Calculations on ZnScInS3 (space group Cmcm) with DFT-r2SCAN yield an energy separation between the two highest valence bands of 0.74 eV.

With r2SCAN+rVV10, we obtain for monoclinic KAgMgCl4 (space group P21/m) an energy separation between the two highest valence bands of 0.06 eV.

With r2SCAN+rVV10, we obtain for rhombohedral K2PbZnCl6 (space group R-3) an energy separation between the two highest valence bands of 0.83 eV.

With DFT-r2SCAN, we obtain for tetragonal Ca4Al6CrO16 (space group I-4) an energy separation between the two highest valence bands of 0.00 eV.

With DFT-r2SCAN, we obtain for NaNd(SeO4)2 (space group I-4m2) an energy separation between the two highest valence bands of 0.01 eV.

With DFT-r2SCAN, we obtain for trigonal YScTeO6 (space group P-31c) an energy separation between the two highest valence bands of 0.00 eV.

With r2SCAN+rVV10, we obtain for tetragonal KTl2VSe4 (space group I-42m) an energy separation between the two highest valence bands of 0.17 eV.

Calculations on trigonal NaPdIO6 (space group P-31c) with DFT-r2SCAN yield an energy separation between the two highest valence bands of 0.00 eV.

Calculations on monoclinic Li3LuI6 (space group C2) with r2SCAN+rVV10 yield an energy separation between the two highest valence bands of 0.00 eV.

With DFT-r2SCAN, we obtain for trigonal Pa(SO4)2Br (space group P-3m1) an energy separation between the two highest valence bands of 0.00 eV.

With r2SCAN+rVV10, we obtain for triclinic C16H10Br2O3 (space group P-1) an energy separation between the two highest valence bands of 0.24 eV.

With r2SCAN+rVV10, we obtain for ZnGa2Te3S (space group P1) an energy separation between the two highest valence bands of 0.02 eV.

With r2SCAN+rVV10, we obtain for tetragonal Rb3Ca2Cl7 (space group I4/mmm) an energy separation between the two highest valence bands of 0.00 eV.

With DFT-r2SCAN, we obtain for tetragonal Li2BeGeS4 (space group I-4) an energy separation between the two highest valence bands of 0.19 eV.

Calculations on orthorhombic Ag5VS4Cl2 (space group Amm2) with DFT-r2SCAN yield an energy separation between the two highest valence bands of 0.07 eV.

With DFT-r2SCAN, we obtain for rhombohedral BaSiF6 (space group R-3m) an energy separation between the two highest valence bands of 0.44 eV.